H3 O4 P1 (space group P21/c); r²SCAN+rVV10; electron effective mass for density of states calculations 0.52 mₑ; effective density of states at the conduction band edge at 300 K 9.4e+18 per cm³; energy separation to the next conduction band 1.07 eV; hole effective mass mp* 4.5 mₑ; DOS effective mass m*_DOS (holes) 5.0 mₑ; 300 K effective density of valence-band states NV 2.8e+20 per cm³
Ca2SnO4 (space group Pbam); r2SCAN; electron effective mass for density of states calculations 0.39 mₑ; effective density of states at the conduction band edge at 300 K 6.2e+18 per cm³; energy separation to the next conduction band 1.30 eV; hole effective mass mp* 3.0 mₑ; DOS effective mass m*_DOS (holes) 7.2 mₑ; 300 K effective density of valence-band states NV 4.9e+20 per cm³
B2 O4 Sr1 (space group Cc); r2SCAN; electron effective mass for density of states calculations 0.56 mₑ; effective density of states at the conduction band edge at 300 K 1e+19 per cm³; energy separation to the next conduction band 0.59 eV; hole effective mass mp* 8.0 mₑ; DOS effective mass m*_DOS (holes) 12 mₑ; 300 K effective density of valence-band states NV 1.1e+21 per cm³
H1 K1 S4 (space group P-1); r²SCAN+rVV10; electron effective mass for density of states calculations 2.3 mₑ; effective density of states at the conduction band edge at 300 K 8.7e+19 per cm³; energy separation to the next conduction band 0.54 eV; hole effective mass mp* 6.0 mₑ; DOS effective mass m*_DOS (holes) 9.8 mₑ; 300 K effective density of valence-band states NV 7.7e+20 per cm³
Y3NS3 (space group P21/c); r2SCAN; electron effective mass for density of states calculations 2.1 mₑ; effective density of states at the conduction band edge at 300 K 7.4e+19 per cm³; energy separation to the next conduction band 0.08 eV; hole effective mass mp* 1.7 mₑ; DOS effective mass m*_DOS (holes) 3.9 mₑ; 300 K effective density of valence-band states NV 2e+20 per cm³
copper indium telluride CuIn5Te8 (space group P-42m); r²SCAN+rVV10; electron effective mass for density of states calculations 0.14 mₑ; effective density of states at the conduction band edge at 300 K 1.3e+18 per cm³; energy separation to the next conduction band 0.00 eV; hole effective mass mp* 0.61 mₑ; DOS effective mass m*_DOS (holes) 1.7 mₑ; 300 K effective density of valence-band states NV 5.5e+19 per cm³
V2O4F (space group Cc); r²SCAN+U; electron effective mass for density of states calculations 6.6 mₑ; effective density of states at the conduction band edge at 300 K 4.3e+20 per cm³; energy offset of the next same-spin conduction band 0.01 eV; hole effective mass mp* 33 mₑ; DOS effective mass m*_DOS (holes) 16 mₑ; 300 K effective density of valence-band states NV 1.6e+21 per cm³
zinc gallium chloride ZnGa2Cl6 (space group C2/c); r²SCAN+rVV10; electron effective mass for density of states calculations 1.4 mₑ; effective density of states at the conduction band edge at 300 K 4e+19 per cm³; energy separation to the next conduction band 0.29 eV; hole effective mass mp* 2.5 mₑ; DOS effective mass m*_DOS (holes) 3.2 mₑ; 300 K effective density of valence-band states NV 1.4e+20 per cm³
barium strontium zirconium oxide BaSrZr2O6 (space group P4/mmm); r2SCAN; electron effective mass for density of states calculations 1.5 mₑ; effective density of states at the conduction band edge at 300 K 4.4e+19 per cm³; energy separation to the next conduction band 0.00 eV; hole effective mass mp* 2.0 mₑ; DOS effective mass m*_DOS (holes) 6.3 mₑ; 300 K effective density of valence-band states NV 4e+20 per cm³
barium zinc oxide BaZnO2 (space group Pnma); r2SCAN; electron effective mass for density of states calculations 0.44 mₑ; effective density of states at the conduction band edge at 300 K 7.3e+18 per cm³; energy separation to the next conduction band 0.66 eV; hole effective mass mp* 3.5 mₑ; DOS effective mass m*_DOS (holes) 7.7 mₑ; 300 K effective density of valence-band states NV 5.3e+20 per cm³
laurionite-type Ba(OH)I; r²SCAN+rVV10; electron effective mass for density of states calculations 0.78 mₑ; effective density of states at the conduction band edge at 300 K 1.7e+19 per cm³; energy separation to the next conduction band 0.03 eV; hole effective mass mp* 1.8 mₑ; DOS effective mass m*_DOS (holes) 4.1 mₑ; 300 K effective density of valence-band states NV 2.1e+20 per cm³
C12H24N3O12Sm (space group R3); r²SCAN+rVV10; electron effective mass for density of states calculations 11 mₑ; effective density of states at the conduction band edge at 300 K 9.7e+20 per cm³; energy separation to the next conduction band 0.00 eV; hole effective mass mp* 15 mₑ; DOS effective mass m*_DOS (holes) 11 mₑ; 300 K effective density of valence-band states NV 9.3e+20 per cm³
cadmium manganese niobium oxide Cd2MnNbO6 (space group C2/m); r²SCAN+U; electron effective mass for density of states calculations 3.0 mₑ; effective density of states at the conduction band edge at 300 K 1.3e+20 per cm³; energy offset of the next same-spin conduction band 0.88 eV; hole effective mass mp* 1.2 mₑ; DOS effective mass m*_DOS (holes) 2.6 mₑ; 300 K effective density of valence-band states NV 1.1e+20 per cm³
lead tin bromide PbSn2Br6 (space group R-3m); r²SCAN+rVV10; electron effective mass for density of states calculations 0.64 mₑ; effective density of states at the conduction band edge at 300 K 1.3e+19 per cm³; energy separation to the next conduction band 0.11 eV; hole effective mass mp* 1.8 mₑ; DOS effective mass m*_DOS (holes) 3.2 mₑ; 300 K effective density of valence-band states NV 1.5e+20 per cm³
cerium indium tin bromide CeInSn2Br8 (space group P2/m); r²SCAN+U; electron effective mass for density of states calculations 10 mₑ; effective density of states at the conduction band edge at 300 K 7.9e+20 per cm³; energy offset of the next same-spin conduction band 0.00 eV; energy distance to the bottom of the conduction band of opposite spin 0.47 eV; hole effective mass mp* 0.88 mₑ; DOS effective mass m*_DOS (holes) 1.3 mₑ
calcium gold fluoride CaAuF6 (space group P-1); r2SCAN; electron effective mass for density of states calculations 14 mₑ; effective density of states at the conduction band edge at 300 K 1.3e+21 per cm³; energy offset of the next same-spin conduction band 0.40 eV; hole effective mass mp* 2.6 mₑ; DOS effective mass m*_DOS (holes) 11 mₑ; 300 K effective density of valence-band states NV 8.6e+20 per cm³
C1 Ca1 K2 O8 Si2 (space group P6322); r2SCAN; electron effective mass for density of states calculations 0.57 mₑ; effective density of states at the conduction band edge at 300 K 1.1e+19 per cm³; energy separation to the next conduction band 0.17 eV; hole effective mass mp* 1.5 mₑ; DOS effective mass m*_DOS (holes) 2.8 mₑ; 300 K effective density of valence-band states NV 1.2e+20 per cm³
sodium lithium ruthenium oxide NaLiRuO3 (space group C2/m); r2SCAN; electron effective mass for density of states calculations 20 mₑ; effective density of states at the conduction band edge at 300 K 2.3e+21 per cm³; energy offset of the next same-spin conduction band 0.00 eV; hole effective mass mp* 15 mₑ; DOS effective mass m*_DOS (holes) 14 mₑ; 300 K effective density of valence-band states NV 1.4e+21 per cm³
C22H12S (space group P21); r²SCAN+rVV10; electron effective mass for density of states calculations 5.8 mₑ; effective density of states at the conduction band edge at 300 K 3.5e+20 per cm³; energy separation to the next conduction band 0.00 eV; hole effective mass mp* 25 mₑ; DOS effective mass m*_DOS (holes) 17 mₑ; 300 K effective density of valence-band states NV 1.8e+21 per cm³
calcium actinium aluminum oxide CaAcAl3O7 (space group P21); r2SCAN; electron effective mass for density of states calculations 0.44 mₑ; effective density of states at the conduction band edge at 300 K 7.3e+18 per cm³; energy separation to the next conduction band 1.12 eV; hole effective mass mp* 8.3 mₑ; DOS effective mass m*_DOS (holes) 6.7 mₑ; 300 K effective density of valence-band states NV 4.4e+20 per cm³
Ag1 Bi2 Cu1 O2 S2 (space group P-4m2); r2SCAN; electron effective mass for density of states calculations 0.31 mₑ; effective density of states at the conduction band edge at 300 K 4.4e+18 per cm³; energy separation to the next conduction band 0.33 eV; hole effective mass mp* 0.83 mₑ; DOS effective mass m*_DOS (holes) 2.7 mₑ; 300 K effective density of valence-band states NV 1.1e+20 per cm³
rubidium sodium ruthenium oxide RbNaRuO4 (space group P21/m); r2SCAN; electron effective mass for density of states calculations 16 mₑ; effective density of states at the conduction band edge at 300 K 1.7e+21 per cm³; energy offset of the next same-spin conduction band 0.01 eV; DOS effective mass m*_DOS (holes) 21 mₑ; 300 K effective density of valence-band states NV 2.4e+21 per cm³; separation of the two highest valence bands in the VBM spin channel 0.02 eV
H1 O1 Se1 Y1 (space group P21/m); r2SCAN; electron effective mass for density of states calculations 2.3 mₑ; effective density of states at the conduction band edge at 300 K 8.8e+19 per cm³; energy separation to the next conduction band 0.42 eV; hole effective mass mp* 0.82 mₑ; DOS effective mass m*_DOS (holes) 1.9 mₑ; 300 K effective density of valence-band states NV 6.7e+19 per cm³
barium thorium vanadium oxide BaThV2O8 (space group P-3m1); r2SCAN; electron effective mass for density of states calculations 3.9 mₑ; effective density of states at the conduction band edge at 300 K 1.9e+20 per cm³; energy separation to the next conduction band 0.00 eV; hole effective mass mp* 3.1 mₑ; DOS effective mass m*_DOS (holes) 5.6 mₑ; 300 K effective density of valence-band states NV 3.4e+20 per cm³
O2 Tb1 Te1 Y1 (space group P21/m); r2SCAN; electron effective mass for density of states calculations 1.1 mₑ; effective density of states at the conduction band edge at 300 K 3.1e+19 per cm³; energy separation to the next conduction band 0.00 eV; hole effective mass mp* 0.58 mₑ; DOS effective mass m*_DOS (holes) 2.1 mₑ; 300 K effective density of valence-band states NV 7.8e+19 per cm³
cesium rubidium plutonium oxide Cs2RbPuO5 (space group Immm); r2SCAN; electron effective mass for density of states calculations 15 mₑ; effective density of states at the conduction band edge at 300 K 1.4e+21 per cm³; energy offset of the next same-spin conduction band 0.00 eV; hole effective mass mp* 3.3 mₑ; DOS effective mass m*_DOS (holes) 4.9 mₑ; 300 K effective density of valence-band states NV 2.7e+20 per cm³
gallium chromium oxide Ga2Cr4O9 (space group P-3c1); r²SCAN+U; electron effective mass for density of states calculations 4.9 mₑ; effective density of states at the conduction band edge at 300 K 2.7e+20 per cm³; energy offset of the next same-spin conduction band 0.17 eV; hole effective mass mp* 8.2 mₑ; DOS effective mass m*_DOS (holes) 15 mₑ; 300 K effective density of valence-band states NV 1.4e+21 per cm³
B1 Co1 H1 O9 P2 Pb1 (space group P-1); r²SCAN+U; electron effective mass for density of states calculations 30 mₑ; effective density of states at the conduction band edge at 300 K 4.2e+21 per cm³; energy offset of the next same-spin conduction band 0.69 eV; hole effective mass mp* 10 mₑ; DOS effective mass m*_DOS (holes) 8.9 mₑ; 300 K effective density of valence-band states NV 6.7e+20 per cm³
CeUCl6 (space group P-6); r²SCAN+U; electron effective mass for density of states calculations 21 mₑ; effective density of states at the conduction band edge at 300 K 2.4e+21 per cm³; energy offset of the next same-spin conduction band 0.00 eV; hole effective mass mp* 18 mₑ; DOS effective mass m*_DOS (holes) 14 mₑ; 300 K effective density of valence-band states NV 1.3e+21 per cm³
tetragonal CsSnBr3; r²SCAN+rVV10; electron effective mass for density of states calculations 0.37 mₑ; effective density of states at the conduction band edge at 300 K 5.7e+18 per cm³; energy separation to the next conduction band 0.09 eV; hole effective mass mp* 0.090 mₑ; DOS effective mass m*_DOS (holes) 0.084 mₑ; 300 K effective density of valence-band states NV 6.1e+17 per cm³
strontium iron tungsten oxide Sr3Fe2WO9 (space group C2/m); r²SCAN+U; electron effective mass for density of states calculations 4.6 mₑ; effective density of states at the conduction band edge at 300 K 2.5e+20 per cm³; energy offset of the next same-spin conduction band 0.13 eV; hole effective mass mp* 1.5 mₑ; DOS effective mass m*_DOS (holes) 4.4 mₑ; 300 K effective density of valence-band states NV 2.3e+20 per cm³
cesium strontium chloride Cs2Sr3Cl8 (space group C2/m); r²SCAN+rVV10; electron effective mass for density of states calculations 0.49 mₑ; effective density of states at the conduction band edge at 300 K 8.7e+18 per cm³; energy separation to the next conduction band 0.96 eV; hole effective mass mp* 11 mₑ; DOS effective mass m*_DOS (holes) 13 mₑ; 300 K effective density of valence-band states NV 1.2e+21 per cm³